DFT results

compound  case  theory  remark  gallium-69 contact hyperfine constant [MHz]  ⁶⁹Ga anisotropic hyperfine parameter b (A∥ = a + 2b) [MHz]
wurtzite gallium(III) nitride  complex of Mn on the Ga site and Sn on the Ga site (MnGa–SnGa), charge 0, spin 5/2, about C1 symmetry, nucleus: Ga with 4 N at 1.90 to 1.98 Å, 3.23 Å from the atom with the most spin, the higher in isotropic coupling's size of 2 such  DD-PBE0 on HSE06 geometries  the isotropic part lacks core polarization  10.9  0.61